Calculated properties

| compound | symmetry | case | method | remark | result |
|---|---|---|---|---|---|
| 4H-CSi | - | Zn$_{\mathrm{C}}$ defect, 4H polytype, hexagonal (h) C site, neutral, 2 unpaired electrons, averaged over directions | r²SCAN + T-matrix and Boltzmann transport | this method missed its lab check; leaves out scattering by the defect's spin or reorientation; may not be converged in the phonon mesh | κ$_{ph}$ (T = 300 K, n$_{def}$ = 1 × 10¹⁷ cm⁻³) 423 W/m-K; κ$_{lat}$(300 K) at a defect concentration of 1×10¹⁸ cm⁻³ 385 W/m-K; lattice thermal conductivity κ$_{l}$ (300 K, 1e19 defects/cm³) 272 W/m-K; phonon thermal conductivity at 300 K and a defect density of 1 × 10²⁰ cm⁻³ 128 W/m-K |
| GaInO$_{4}$Zn | #160 | Sn$_{\mathrm{Zn}}$ defect, ordered model, charge +2, no free-carrier scattering, 1e20 defects/cm³, averaged over directions | r²SCAN + T-matrix and Boltzmann transport | this method missed its lab check on dopants that give free carriers; the real, disordered material conducts heat much less well | phonon thermal conductivity at 300 K with the defect's mass mismatch but unchanged force constants 22.4 W/m-K |
| cubic AsGa | - | Ca$_{\mathrm{Ga}}$ defect, charge -1, no free-carrier scattering, 1e20 defects/cm³ | HSE06 (partly with r²SCAN force constants) + T-matrix and Boltzmann transport | the same calculation in r2SCAN missed its lab check on dopants that give free carriers; from a small supercell, whose images affect the defect strongly | phonon thermal conductivity at 300 K with the defect's mass mismatch but unchanged force constants 42.7 W/m-K |
| diamond-cubic Ge | - | Mg$_{\mathrm{i}}$ defect, charge +2, no free-carrier scattering, 1e20 defects/cm³ | PBEsol (partly with r²SCAN force constants) + T-matrix and Boltzmann transport | the same calculation in r2SCAN missed its lab check on dopants that give free carriers; the host's gap nearly or wholly closes in this functional | LTC at 300 K with the defect modelled as massless and altering only the interatomic force constants 41.6 W/m-K |
| alpha-Al$_{2}$O$_{3}$ | - | Pb$_{\mathrm{Al}}$ defect, charge +1, no free-carrier scattering, 1e20 defects/cm³, averaged over directions | PBEsol (partly with r²SCAN force constants) + T-matrix and Boltzmann transport | the same calculation in r2SCAN missed its lab check on dopants that give free carriers; the defect's scattering is probably a little low; may not be converged in the phonon mesh | LTC at 300 K with a 20 nm boundary MFP 10.5 W/m-K; LTC at 300 K with a 100 nm boundary MFP 15.4 W/m-K; LTC at 300 K with a 1000 nm boundary MFP 20.5 W/m-K |
| w-AlN | - | Br$_{\mathrm{N}}$ defect, charge +2, no free-carrier scattering, 1e20 defects/cm³ | r²SCAN + T-matrix and Boltzmann transport | this method missed its lab check on dopants that give free carriers; the defect's scattering is probably a little low | lattice thermal conductivity perpendicular to the c axis at 300 K 126 W/m-K; lattice contribution to the thermal conductivity in the c direction at 300 K 125 W/m-K |
| monoclinic HfO$_{2}$ | #14 | Sn$_{\mathrm{Hf}}$ defect, charge -2, no free-carrier scattering, averaged over directions | HSE06 (partly with r²SCAN force constants) + T-matrix and Boltzmann transport | the same calculation in r2SCAN missed its lab check on dopants that give free carriers; the defect's scattering is probably a little low; the host's anharmonic force constants fit less well than usual | κ$_{ph}$ (T = 300 K, n$_{def}$ = 1 × 10¹⁷ cm⁻³) 13.1 W/m-K; κ$_{lat}$(300 K) at a defect concentration of 1×10¹⁸ cm⁻³ 13.0 W/m-K; lattice thermal conductivity κ$_{l}$ (300 K, 1e19 defects/cm³) 12.8 W/m-K; phonon thermal conductivity at 300 K and a defect density of 1 × 10²⁰ cm⁻³ 10.8 W/m-K; lattice thermal conductivity κ$_{L}$ (300 K, 1e21 defects/cm³) 5.80 W/m-K |
| monoclinic Ga$_{2}$O$_{3}$ | - | La$_{\mathrm{Ga}}$ defect, octahedral Ga site, neutral, 1e20 defects/cm³, averaged over directions | HSE06 (partly with r²SCAN force constants) + T-matrix and Boltzmann transport | the same calculation in r2SCAN missed its lab check | phonon thermal conductivity at 300 K with the defect's mass mismatch but unchanged force constants 15.1 W/m-K; lattice thermal conductivity at 300 K with defect scattering from force-constant changes only 12.5 W/m-K |
| C | Fd-3m | interstitial Mg, neutral, 1e20 defects/cm³ | HSE06 (partly with r²SCAN force constants) + T-matrix and Boltzmann transport | the same calculation in r2SCAN missed its lab check; from a small supercell, whose images affect the defect strongly | LTC at 300 K with a 20 nm boundary MFP 56.2 W/m-K; LTC at 300 K with a 100 nm boundary MFP 128 W/m-K; LTC at 300 K with a 1000 nm boundary MFP 228 W/m-K |
| cubic In$_{2}$O$_{3}$ | - | Sr$_{\mathrm{In}}$ defect, S6-symmetric In site, charge -1, no free-carrier scattering | HSE06 (partly with r²SCAN force constants) + T-matrix and Boltzmann transport | the same calculation in r2SCAN missed its lab check on dopants that give free carriers; the defect's scattering is probably a little low | κ$_{ph}$ (T = 300 K, n$_{def}$ = 1 × 10¹⁷ cm⁻³) 12.8 W/m-K; κ$_{lat}$(300 K) at a defect concentration of 1×10¹⁸ cm⁻³ 12.7 W/m-K; lattice thermal conductivity κ$_{l}$ (300 K, 1e19 defects/cm³) 12.6 W/m-K; phonon thermal conductivity at 300 K and a defect density of 1 × 10²⁰ cm⁻³ 11.8 W/m-K; lattice thermal conductivity κ$_{L}$ (300 K, 1e21 defects/cm³) 8.97 W/m-K |
| hexagonal GaN | - | O$_{\mathrm{i}}$ defect, charge +1, 1 unpaired electron, no free-carrier scattering, 1e20 defects/cm³, averaged over directions | PBEsol (partly with r²SCAN force constants) + T-matrix and Boltzmann transport | the same calculation in r2SCAN missed its lab check on dopants that give free carriers; the defect's scattering is probably a little low; leaves out scattering by the defect's spin or reorientation; from a small supercell, whose images affect the defect strongly | LTC at 300 K with the defect modelled as massless and altering only the interatomic force constants 129 W/m-K |
| β-N$_{4}$Si$_{3}$ | - | Mg$_{\mathrm{Si}}$ defect, charge -2, no free-carrier scattering, 1e20 defects/cm³ | HSE06 (partly with r²SCAN force constants) + T-matrix and Boltzmann transport | the same calculation in r2SCAN missed its lab check on dopants that give free carriers; the defect's scattering is probably a little low; this method makes the pure crystal's conductivity far too high | lattice thermal conductivity perpendicular to the c axis at 300 K 83.2 W/m-K; lattice contribution to the thermal conductivity in the c direction at 300 K 153 W/m-K |